Formula; Space group; Theory; Remark; Elastic constant C44 [GPa]; νH; Longitudinal wave velocity of the polycrystalline aggregate [km/s]; Transverse wave speed cT in a polycrystalline solid [km/s]; Elastic-constant Debye temperature TD [K]
Ag3CuAl3; I4mm; MACE-MPA-0 (machine-learned potential); doubtful: it relaxed to a cell whose proportions differ from the given one's by over 8%; 18.10; 0.401; 3.942; 1.605; 215.4
tetragonal SrRuPF; P4/nmm; PET-MAD-S 1.6 (machine-learned potential); -; 38.60; 0.272; 5.037; 2.821; 360.5